Calculated properties

monoclinic WMoSe4 in C2/m, no. 12, sheet, number of layers: 3 / PBE+D3(BJ) / cleaving energy 0.60 J/m2
AlCl3 in C2/m, sheet, 3 layers / r2SCAN+D4 / cleaving energy 0.16 J/m2
rhombohedral indium(II) telluride (InTe) in R3m, no. 160, sheet, number of layers: 3 / PBE+D3(BJ) / cleaving energy 0.32 J/m2
trigonal Ga2TeSe in P3m1, no. 156, sheet, number of layers: 2 / PET-OMat-S+D3(BJ) (machine-learned potential) / cleaving energy 0.35 J/m2
monoclinic NbWS2Se2 in Cm, no. 8, sheet, number of layers: 2 / PBE+D3(BJ) / cleaving energy 0.68 J/m2
1T-PtSe2 in P-3m1, sheet, 2 layers / PBE+D3(BJ) / cleaving energy 0.71 J/m2
SnCuO2 in P4mm, sheet, 3 layers / rVV10 (remark: doubtful) / cleaving energy 0.45 J/m2
MoSSe in P-3m1, sheet, 3 layers / PBE+D3(BJ) / cleaving energy 0.57 J/m2
orthorhombic SrH4O3 in Pmc2_1, no. 26, sheet, layer number N = 1 / MACE-MPA-0+D3(BJ) (machine-learned potential) / cleaving energy 0.75 J/m2
pyrochroite H2MnO2 in P-3m1, no. 164, sheet, number of layers: 3 / rev-vdW-DF2 (remark: not the ground state) / cleaving energy 0.48 J/m2
1T-tin(IV) selenide in P-3m1, no. 164, sheet, number of layers: 5 / PBE+D3(BJ) / cleaving energy 0.38 J/m2
monoclinic HfZrS4 in C2/m, no. 12, sheet, layer number N = 1 / rev-vdW-DF2 / cleaving energy 0.32 J/m2
monoclinic HfSnSe4 in C2/m, no. 12, sheet, layer number N = 1 / PBE+D3(BJ) / cleaving energy 0.37 J/m2
rhombohedral carbon (C) in R-3m, no. 166, sheet, layer number N = 1 / vdW-DF-C09 / cleaving energy 0.50 J/m2
6R-TaS2 in R3m, sheet, 1 layer / PBE+D3(BJ) / cleaving energy 0.68 J/m2
orthorhombic GeS in Pnma, sheet, 3 layers / rev-vdW-DF2 / cleaving energy 0.51 J/m2